## Sc2PbSb (R-3m)
HSE06 results
bulk modulus: 65 GPa

## MgHfN2 (R-3m), at 2.5 GPa
LDA results
calculated smallest direct gap: 2.235 eV

## Ti2InN (C2/m)
SG4 results
density of states within about 0.4 eV of the Fermi level: 0.568 states/eV per atom

## AlBP2 (P3m1), +0.5% uniaxial strain along [1-100]
r²SCAN results
energy relative to the unstrained cell: 0.226 meV/atom
uniaxial stress, positive in tension: 0.950 GPa

## ordered Ba0.5Sr1.5MgAs2 (Cm), uniaxial strain ε = -0.75% along [001]
PBEsol results
energy relative to the unstrained cell: 0.224 meV/atom
uniaxial stress, positive in tension: -0.328 GPa

## bismuth antimonate (I41/a)
AM05 results
remark: doubtful: it includes the strain energy of another functional's geometry
energy of formation: -1.13 eV per atom

## In2Si (I4/mcm)
PBEsol results
bulk modulus: 56 GPa

## tantalum monohydride (Cccm)
PBEsol results
volume: 10.0 Å³ per atom

## ordered ZnS0.2Te0.8 (I-4m2)
PBEsol results
elastic Debye temperature: 239.5 K

## Be4Se3O (P-43m), +1% uniaxial strain along [110]
r²SCAN results
volume: 14.2 Å³ per atom

## ordered Zn0.75Cd0.25Sn2 (Pm-3m)
PBEsol results
remark: doubtful: differences from other cells or methods may come from unequal k-meshes, smearings or other settings; without LO-TO splitting
top optical phonon: 147 cm⁻¹

## Rb2PdSe2 (Immm), on the lattice of Cs2PdSe2
HSE06 results
calculated band gap: 1.74 eV

## ordered Ti0.5Zr0.5WSi (I4mm)
r²SCAN+SOC results
energy of formation: -0.50 eV per atom

## Bi2SnTe (I-42d)
LDA results
remark: without LO-TO splitting
top optical phonon: 127 cm⁻¹

## ordered Hf0.25Zr0.75TaN (I4mm)
BEEF-vdW results
energy of formation: -1.08 eV per atom

## La2MnCo3Ge4 (C222)
r²SCAN results
density: 7.390 g/cm³
mean distance to the nearest neighbour: 2.535 Å
lattice constant a: 5.927 Å
lattice constant b: 10.23 Å
lattice constant c: 5.931 Å
mean distance from Mn to its 4 nearest neighbours: 2.493 Å